| formula | symmetry | case | theory | remark | isotropic ¹⁷⁷Hf hyperfine coupling a [MHz] | axial ¹⁷⁷Hf hyperfine coupling b (A∥ = a + 2b) [MHz] |
|---|---|---|---|---|---|---|
| monoclinic HfO2 | P21/c | Nb on Hf's site next to S on O's site, charge -1, spin 1, on the O site with 3 Hf at a mean 2.08 Å, about C1 symmetry, nucleus: Hf with 6 O at 2.03 to 2.26 Å and 1 S at 2.53 Å, 3.48 Å from the atom with the most spin | PBEsol on HSE06 geometries | hardly checked against measurements for such a metal; the isotropic part lacks core polarization | 16.3 | 0.46 |